zincite (zinc oxide), Na_Zn-V_O, charge state +1, C1 symmetry, close to Cs | PBEsol at r2SCAN's lattice | ⟨d(Na–O)⟩ over 3 O neighbors of the defect Na 2.186 Å